Computed values

Within PBE, ZrTiO4 (zirconium titanate) (C2, #5) is found to have a formation energy per atom of -3.1 eV atom⁻¹. In experiments on ZrTiO4 (Pbcn), the formation enthalpy is -3.4964 eV/atom (298 K).
the Ni-Cu compound Ni3Cu (Cmmm, #65) was studied in PET-OMat-S (machine-learned potential), where its atomic volume equals 11 Å3/atom.